{"formula": "AlTiSiN", "sg": "P63mc", "xc": "HSE06", "density of states N(E) averaged over approximately EF ± 0.2 eV [states/eV per atom]": 0.461}
{"formula": "La4PdNi", "sg": "P4/mcc", "case": "(101) surface, 7.1 Å film", "xc": "HSE03", "density of states N(E) averaged over approximately EF ± 0.2 eV [states/eV per atom]": 0.841}
{"formula": "BaNiSnGe2", "sg": "I4mm", "xc": "PBEsol", "density of states N(E) averaged over approximately EF ± 0.2 eV [states/eV per atom]": 0.385, "isotropic shear modulus μ (Hill approximation) [GPa]": 41.01, "VRH-averaged elastic modulus E [GPa]": 104.0, "single-crystal elastic constant C11 [GPa]": 122.1, "single-crystal elastic constant C12 [GPa]": 54.74, "single-crystal elastic constant C13 [GPa]": 49.74}
{"formula": "Au", "sg": "Fm-3m", "case": "(10-10) surface, 11.1 Å film", "xc": "r2SCAN", "remark": "doubtful", "density of states N(E) averaged over approximately EF ± 0.2 eV [states/eV per atom]": 0.268}
{"formula": "Y2Pt2In3(001) surface", "sg": "C2/m", "case": "13.6 Å thick", "xc": "r2SCAN+SOC", "density of states N(E) averaged over approximately EF ± 0.2 eV [states/eV per atom]": 0.555}
{"formula": "Y4Au3Zn(110) surface", "sg": "P4/mmm", "case": "10.1 Å thick", "xc": "r2SCAN+SOC", "density of states N(E) averaged over approximately EF ± 0.2 eV [states/eV per atom]": 0.718}
{"formula": "Hf2S3Te", "sg": "Pm", "xc": "rVV10", "density of states N(E) averaged over approximately EF ± 0.2 eV [states/eV per atom]": 0.079, "isotropic shear modulus μ (Hill approximation) [GPa]": 20.17, "VRH-averaged elastic modulus E [GPa]": 50.08, "Poisson's ratio from the Hill-averaged bulk and shear moduli": 0.241}
{"formula": "La2ZnSi", "sg": "P21/m", "case": "(010) surface, 8.2 Å film", "xc": "r2SCAN+SOC", "density of states N(E) averaged over approximately EF ± 0.2 eV [states/eV per atom]": 0.935}
{"formula": "PdV2Te6", "sg": "C2/m", "case": "sheet, 1 layer", "xc": "LDA", "density of states N(E) averaged over approximately EF ± 0.2 eV [states/eV per atom]": 0.545, "DOS spin polarization near EF [%]": -1.62, "maximum spin magnetic moment on a single atom [Bohr magnetons]": 1.087}
{"formula": "Fe3PtNi2", "case": "(110)-oriented film, ca. 7 Å thick, in the ordered crystal's own setting, outermost Fe sites occupied by Ru", "xc": "HISS", "density of states N(E) averaged over approximately EF ± 0.2 eV [states/eV per atom]": 0.303, "DOS spin polarization near EF [%]": -30.50, "maximum spin magnetic moment on a single atom [Bohr magnetons]": 3.341}
{"formula": "Ni2AgCu5(110) surface", "sg": "Pmm2", "case": "10.4 Å thick", "xc": "GAM", "density of states N(E) averaged over approximately EF ± 0.2 eV [states/eV per atom]": 0.529}
{"formula": "Zr3Sn", "case": "(001)-oriented film, ~10 Å thick, outermost Sn replaced by Al", "xc": "MGGAC", "density of states N(E) averaged over approximately EF ± 0.2 eV [states/eV per atom]": 1.064}